Computed values

pristine surface of amorphous InGaZnO₄, surface In atom (bonded to 3 O, and to C of the adsorbate; 0.5 Å below the adsorbate-free surface's top heavy atom) beside reacted ZnEt2 (split into C2H5Zn (on O) and C2H5 (on In)), surface coverage 0.86 nm⁻² | HSE06 ΔSCF on r2SCAN+rVV10 geometries (remark: its lab check passed, but had no case like this; one small patch, and a learned potential made the glass; other products may be lower) | core-level In 3d5/2 binding-energy shift (relative to the substrate's own line): -0.26 eV